Calculated properties

r2SCAN predicts that ordered Mg₀.₅Hg₀.₅S in #156 (under 2 GPa) has a direction-averaged hole mass mh (harmonic mean) of 0.406 m_0.

HSE06 gives the Ir-Rh-Zn compound IrRh₆Zn in #123 a second-order elastic constant C44 of 176.0 GPa, a νH of 0.264, an isotropic aggregate VP of 5.939 km/s, a transverse sound velocity vt of the polycrystalline aggregate of 3.363 km/s and a Debye temperature from elastic wave velocities of 466.7 K.

DSH predicts that C10H4F2O2S in Pnma has a theoretical electronic band gap of 6.34 eV.

PET-OMat-S (machine-learned potential) predicts that TiNb₂Si₂C₅ in #156 has a Hill-averaged shear modulus GH of 53.72 GPa, a Young's modulus (Voigt–Reuss–Hill average) of 146.6 GPa, a second-order elastic constant C11 of 299.6 GPa, a second-order elastic constant C12 of 112.9 GPa, a second-order elastic constant C13 of 122.0 GPa and a second-order elastic constant C33 of 313.0 GPa.

HSE06+BSE predicts that the lithium tantalum oxide LiTaO₃ in #62 (under 12 GPa) has a n_BSE(589 nm) of 2.422. When LiTaO3 (R3c) at ambient pressure is measured, the refractive index is 2.175 (single crystal, at 589 nm).

LDA predicts that the silver palladium mercury chloride Ag₂PdHg₂Cl₈ in #12 has a theoretical lowest direct band-gap energy E_dir of 1.088 eV.

PET-OMat-S (machine-learned potential) gives CrAs2 in Pnnm (remark: not the ground state) a formation energy from the elements of -0.10 eV per atom.

PBEsol gives V2CoNiSi2 in P-4m2 (+1% biaxial strain in the (001) plane) a strain component in the direction normal to (001) of -0.862 %.

PBEsol gives the thulium cesium telluride TmCsTe₂ in #166 (keeping the TmTlTe₂ lattice) a magnetic moment of 0.44 μ_B/atom.

PET-OMat-S (machine-learned potential) predicts that TlCu2InCl6 in R-3 (-0.75% uniaxial strain along [11-20]) has an E_strain of 0.044 meV/atom and a uniaxial stress (tension positive) of -0.096 GPa.

r2SCAN-L predicts that the Sr-Mg-Ag compound SrMgAg₅ in #119 ((001) biaxial strain, ε = +0.5%) has a D(E) averaged from about 0.2 eV below to about 0.2 eV above EF of 0.381 states/eV per atom.

LDA gives the potassium thorium oxide K₄ThO₄ in #12 a conduction-band effective mass of 0.62 m_0.

SevenNet-l3i5+D3(BJ) (machine-learned potential) predicts that La₆SiC₂I₆ in #12 has a compression modulus of 27 GPa.

MACE-MPA-0 (machine-learned potential) gives the Rh-Co-Pt compound RhCo₆Pt in #123 a compression modulus of 204 GPa.

LDA predicts that TiPd2Ag4 in C2/m has a D(E) averaged from about 0.2 eV below to about 0.2 eV above EF of 0.475 states/eV per atom.

PET-MAD-S 1.6 (machine-learned potential) predicts that Nb₂ZrTaW₄Si₄ in #38 (remark: without LO-TO splitting) has a highest Γ-point phonon frequency of 439 cm^-1.

r2SCAN+rVV10 predicts that the nickel vanadium oxide NiVO₄ in #12 (uniaxially strained by +1.5% along [010]) has a magnetic moment of 0.17 μ_B/atom.

vdW-DF predicts that the Ti-Ru compound Ti₅Ru₃ in #229 has a D(E) averaged from about 0.2 eV below to about 0.2 eV above EF of 1.118 states/eV per atom and a maximum local spin moment of 0.000 Bohr magnetons.

r2SCAN gives the Cs-Au-Bi compound Cs₂AuBi in #63 ((100) biaxial strain, ε = +1.5%) a cell volume per atom of 45.8 Å3/atom.

r2SCAN+rVV10 predicts that Al₅B₂N₅P₂ in #160 has a D(E) averaged from about 0.4 eV below to about 0.4 eV above EF of 0.246 states/eV per atom.

LDA gives the lanthanum chromium silicide LaCrSi in #129 (remark: doubtful: the run may have ended in a false, metastable or unconverged electronic or spin state) a magnetic moment of 0.00 μ_B/atom.

HSE06 predicts that the yttrium lead silicide Y₂PbSi in #38 has a D(E) averaged from about 0.2 eV below to about 0.2 eV above EF of 0.391 states/eV per atom and a Fermi velocity averaged over the Fermi surface of 6.150 10⁵ m/s.

SCAN predicts that the lead calcium telluride Pb₄CaTe₅ in #166 has a conduction-band effective mass of 0.18 m_0.

rVV10 gives C₄H₈N₃O₄As in #1 (keeping the C₄H₈N₃O₄P lattice) (remark: doubtful: two programs disagree under rVV10) a conduction-band effective mass of 4.96 m_0.